Computed values

initially bare MgO(100), then modified (O replaced by 2 F: 5.7 per nm²), recoil ejection of Mg from the surface, kick along the outward normal to the Mg atom, which has 3 Mg-O and 2 Mg-F bonds to the surface and lies 2.27 Å below the highest atom, 1.41 nm² cell at 0 K, one trajectory after a recoil of 13.92 eV by r²SCAN molecular dynamics → kinetic energy of the Mg along the normal (at 5.19 fs) 13.01 eV, kinetic energy of the Mg along the normal (at 10.67 fs) 10.95 eV, kinetic energy of the Mg along the normal (at 15.71 fs) 8.66 eV, kinetic energy of the Mg along the normal (at 22.75 fs) 5.92 eV, kinetic energy of the Mg along the normal (at 31.33 fs) 3.96 eV, kinetic energy of the Mg along the normal (at 39.81 fs) 2.96 eV